aqueous-phase Si(OH)3-GeH3, prior to attack on the bond marked by the dash by ωB97M-V/SMD//B3LYP-D4 -> Wiberg bond order (WBO) of the silicon–germanium bond to the leaving group 0.88, IAO charge on the central Si atom 1.61 e, leaving Ge atom charge (IAO) 0.12 e, E_HOMO -9.786 eV, orbital energy of the possibly diffuse LUMO 0.733 eV
the reaction HF* → F* + H* on Mo(111) by harmonic transition-state theory on RPBE//rev-vdW-DF2 -> log10 of the forward rate constant in s⁻¹ at 200 °C 12.5, log10 of the forward rate constant in s⁻¹ at 300 °C 12.5, log10 of the forward rate constant in s⁻¹ at 400 °C 12.6, log10 of the site-normalized backward rate constant in s⁻¹ at unit coverages, 300 °C -1.2, log10 of the reactive uptake coefficient per gas-surface collision at T = 300 °C -0.2
freestanding anatase (I41/amd) TiO2 (100) slab with 6 cation layers, before adsorption by r2SCAN+rVV10 (remark: not checked against measurements; the k-mesh can miss a band edge) -> ionisation energy I (mean of top and bottom faces) 7.42 eV, Eea averaged over the two sides 4.74 eV, theoretical band gap (counting any surface states) 2.68 eV
Sn(OtBu)4 adsorbed on bare Cu(111), adsorbed as the whole molecule, 0.67 per square nanometre by r2SCAN+rVV10 (remark: this method missed its lab check; partly dissociated, with a bond stretched by over 18%; at best metastable, as a reacted form is lower in r2SCAN+rVV10) -> adsorption energy (negative if bound) -2.29 eV